{"formula": "CrB-type nickel monoboride", "case": "point defect O(B), 1 out of 12", "xc": "r²SCAN", "DOS within ~0.4 eV of E_F [states/eV per atom]": 0.358}
{"formula": "BaGe2As2", "sg": "P42mc, tetragonal", "xc": "HSE06", "a [angstrom]": 7.852, "c [angstrom]": 8.701, "experimental value": "a = 7.786, c = 8.664 Å (single crystal, X-ray diffraction)"}
{"formula": "alpha-iron disilicide (001)", "case": "5.1-Å-thick slab", "xc": "LDA", "remark": "doubtful: it includes the strain energy of another functional's geometry", "surface energy γ [J/m^2]": 2.32}
{"formula": "Nb3Ni", "sg": "Pm-3n, cubic", "case": "point defect Pt(Ni), 1 out of 8", "xc": "r²SCAN", "energy of substitution [eV]": -1.56}
{"formula": "LaGaSbBi", "sg": "C2221", "case": "Te substituting for Sb, 25% Te", "xc": "r²SCAN", "calculated energy separation between the highest filled and lowest empty states [eV]": 0.000}
{"formula": "TiCoPtAl", "sg": "I-4m2", "case": "Ta substituting for Ti, 1 in 8", "xc": "PBEsol", "remark": "doubtful: the average over energy may be far from the value at the Fermi level itself, and can even change the other way", "DOS within ~0.4 eV of E_F [states/eV per atom]": 0.723}
{"formula": "ZrMoO4 (110)", "sg": "I41/amd, tetragonal", "case": "8.8-Å-thick slab", "xc": "r²SCAN", "largest local magnetic moment (spin contribution) [μB]": 1.428}
{"formula": "PtPbAsO6", "sg": "P312, trigonal", "case": "point defect Li(i)×, 27-atom supercell", "xc": "r²SCAN+rVV10", "DOS within ~0.4 eV of E_F [states/eV per atom]": 0.253}
{"formula": "MoWPt6Cu4", "sg": "I4/mmm", "xc": "r²SCAN", "mass per unit volume [g/cm³]": 16.75, "average nearest-neighbor distance [angstrom]": 2.660, "a [angstrom]": 3.930, "c [angstrom]": 21.88, "mean interatomic distance between molybdenum and its 12 nearest neighbouring atoms [angstrom]": 2.752, "mean interatomic distance between tungsten and its 12 nearest neighbouring atoms [angstrom]": 2.752}
{"formula": "WPd4Au", "sg": "Pmmm", "case": "Li substituting for Pd (next to 4 Au, 7 Pd and 1 W), 1 in 24", "xc": "r²SCAN+rVV10", "energy of substitution [eV]": -0.39}
{"formula": "ordered La4Si0.5Ge2.5", "sg": "I-4, tetragonal", "case": "point defect N(i)×, 28-atom supercell", "xc": "r²SCAN", "largest displacement of a host atom [angstrom]": 0.528}
{"formula": "MgLa2SiO6", "sg": "I4/m", "case": "(100) surface, 8.0 Å film", "xc": "PBEsol", "ionisation energy [eV]": 6.01}
{"formula": "MgSc2InN", "sg": "P4/mmm", "case": "O substituting for N, 1 in 8", "xc": "LDA", "remark": "doubtful: it includes the strain energy of another functional's geometry", "energy of substitution [eV]": -2.49}
{"formula": "BiGaO3", "sg": "Pcca", "case": "Hf substituting for Bi, 1 in 8", "xc": "r²SCAN", "remark": "doubtful", "energy of substitution [eV]": -4.58}
{"formula": "VMo3Ge5Si3", "sg": "Pm, monoclinic", "case": "point defect Al(Ge) (site 1 of 5), 1 out of 10", "xc": "HSE06", "DOS within ~0.4 eV of E_F [states/eV per atom]": 0.266}
{"formula": "In5AlP2As4", "sg": "P3m1, trigonal", "case": "point defect Sb(P) (next to 3 Al and 1 In), 1 out of 8", "xc": "HSE06", "calculated largest E_g near the Fermi energy [eV]": 0.830, "calculated energy separation between the highest filled and lowest empty states [eV]": 0.830}
{"formula": "kesterite Cu2ZnGeS4", "sg": "I-4", "case": "Ru substituting for Zn, 1 in 4", "xc": "LDA", "remark": "doubtful: the moment doesn't fit the electron count, so bands are partly filled on this k-mesh", "total spin magnetic moment of the cell [μB]": 0.587, "largest local magnetic moment (spin contribution) [μB]": 0.300}
{"formula": "HgGa2S2Se2", "sg": "C2, monoclinic", "xc": "DSH", "calculated largest E_g near the Fermi energy [eV]": 2.573, "calculated energy separation between the highest filled and lowest empty states [eV]": 2.573}
{"formula": "Ir5CoAl4 (110)", "sg": "P4/mmm, tetragonal", "case": "6.3-Å-thick slab", "xc": "r²SCAN", "DOS within ~0.2 eV of E_F [states/eV per atom]": 0.549, "spin polarization near E_F [%]": -2.47, "largest local magnetic moment (spin contribution) [μB]": 2.260}
{"formula": "K2TlSbCl6", "sg": "R3, rhombohedral", "case": "point defect V(Cl)× (site 1 of 2), 30-atom supercell", "xc": "r²SCAN", "mean outward NN displacement Δr around the defect [angstrom]": -0.464, "largest displacement of a host atom [angstrom]": 1.383}
{"formula": "HfRuPtSi2 (100)", "sg": "I-4m2, tetragonal", "case": "3.9-Å-thick slab", "xc": "LDA", "WF [eV]": 4.85}
{"formula": "A15 triniobium aluminide", "sg": "Pm-3n, cubic", "case": "point defect Rh(Nb), 1 out of 24", "xc": "HISS", "DOS within ~0.4 eV of E_F [states/eV per atom]": 0.731}
{"formula": "SrNi10Au2B6", "sg": "P1", "case": "far pair", "xc": "HSE06", "remark": "doubtful: it includes the strain energy of another functional's geometry", "pair association energy (negative favors association) [eV]": -0.119}
{"formula": "BaPtZn", "sg": "P63/mmc, hexagonal", "case": "point defect V(Ba)×, 24-atom supercell", "xc": "PBEsol", "remark": "doubtful", "DOS within ~0.4 eV of E_F [states/eV per atom]": 0.312}